Within r²SCAN, Ga5PAs2Sb2 (space group Imm2) is found to have a lowest zone-center optical phonon frequency (negative if imaginary) of 55.63 cm⁻¹. Within optB88-vdW, ScRhPt2 (space group P4/mmm) is found to have a lowest zone-center optical phonon frequency (negative if imaginary) of 112.6 cm⁻¹. Within GGA-PBEsol, Ga3AlBP5 (space group Imm2) is found to have a lowest zone-center optical phonon frequency (negative if imaginary) of 78.44 cm⁻¹. BaFe2C2 (space group I4/mmm) (under biaxial strain of +1.5% in the (001) plane) was studied in GGA-PBEsol, where its lowest zone-center optical phonon frequency (negative if imaginary) equals 89.48 cm⁻¹. Within r²SCAN, K5AuBi2 (space group R-3m) is found to have a lowest zone-center optical phonon frequency (negative if imaginary) of 27.10 cm⁻¹. Within GGA-PBEsol, Zr4RuCu (space group Cmmm) (under biaxial strain of +1% in the (100) plane, other dimensions fixed) is found to have a lowest zone-center optical phonon frequency (negative if imaginary) of 89.46 cm⁻¹. ordered GaAs0.5Sb0.5 (space group P3m1) (under 6 GPa pressure) was studied in GAM, where its lowest zone-center optical phonon frequency (negative if imaginary) equals 31.19 cm⁻¹. ordered AlSe0.5S0.5 (space group Cm) was studied in PET-OMat-S+D3(BJ) (machine-learned potential), where its lowest zone-center optical phonon frequency (negative if imaginary) equals 134.7 cm⁻¹. In4GaP2Sb3 (space group R3m) was studied in SevenNet-l3i5+D3(BJ) (machine-learned potential), where its lowest zone-center optical phonon frequency (negative if imaginary) equals 19.82 cm⁻¹. Within r²SCAN, FeCo2Mg4 (space group I4/mmm) (remark: doubtful: it relaxed to a cell whose proportions differ from the given one's by over 8%) is found to have a lowest zone-center optical phonon frequency (negative if imaginary) of -71.09 cm⁻¹. Within PET-OMat-S (machine-learned potential), CdSnZn2Te4 (space group I-4) (+0.75% uniaxial strain along [001]) is found to have a lowest zone-center optical phonon frequency (negative if imaginary) of 46.62 cm⁻¹. Ba2InAsO6 (space group Fm-3m) was studied in r²SCAN, where its lowest zone-center optical phonon frequency (negative if imaginary) equals 130.8 cm⁻¹. Ga5Al2P3Sb4 (space group R3m) (under biaxial strain of -3% in the (0001) plane) was studied in PET-OMAD-S (machine-learned potential), where its lowest zone-center optical phonon frequency (negative if imaginary) equals 26.48 cm⁻¹. Within HSE, gamma-CsPbI3 (under biaxial strain of -1% in the (001) plane) is found to have a lowest zone-center optical phonon frequency (negative if imaginary) of 14.84 cm⁻¹. IrRhZnAl (space group F-43m) (under biaxial strain of -2.4% in the (110) plane, other dimensions fixed) was studied in GGA-PBEsol, where its lowest zone-center optical phonon frequency (negative if imaginary) equals 188.3 cm⁻¹. HfTi2V6Mn3 (space group Immm) (under biaxial strain of -3.6% in the (001) plane) was studied in GGA-PBEsol, where its lowest zone-center optical phonon frequency (negative if imaginary) equals 137.2 cm⁻¹.